DFT results

[HISS] 4H-SiC (P63mc, hexagonal), oxygen dopant on a carbon site neighboring the hydrogen interstitial, hexagonal C site, spin moment 0 μB in charge state +3 and 1 μB in charge state +2 (remark: one charge is never the lowest (negative U); the pair isn't bound at some charges; one vibration describes it poorly; such values missed their lab check): Huang–Rhys factor S for relaxation in charge state +3 from the geometry of charge state +2 = 17, energy of the effective phonon mode at charge +3, 1D configuration coordinate for the +3/+2 transition = 55 meV, Huang–Rhys factor S for relaxation in charge state +2 from the geometry of charge state +3 = 17, energy of the effective phonon mode at charge +2, 1D configuration coordinate for the +3/+2 transition = 52 meV, free-to-bound emission linewidth at 0 K (hole capture in charge state +2) = 0.35 eV
[HSE06] α-GaN, phosphorus dopant on a nitrogen site neighboring the fluorine interstitial, μ_tot(q = +1) = 0 μB, μ_tot(q = 0) = 1 μB (remark: one charge is never the lowest (negative U); one vibration describes it poorly; such values missed their lab check): Huang–Rhys factor S for relaxation in charge state +1 from the geometry of charge state 0 = 67, energy of the effective phonon mode at charge +1, 1D configuration coordinate for the +1/0 transition = 23 meV, energy of the effective phonon mode at charge 0, 1D configuration coordinate for the +1/0 transition = 31 meV